First-principles data

Within r²SCAN, AcAgO₂ [No. 166] is found to have a density ρ of 7.18 g/cm³, a signed distance to the hull of all other phases (positive above) of 45 meV/atom and a cohesive energy (E_coh) of 5.33 eV per atom.

EuMoNO₃ [No. 9] was studied in PBEsol, where its f-electron excitation energy to the unoccupied bands in the Hubbard-I approximation equals 7.8 eV.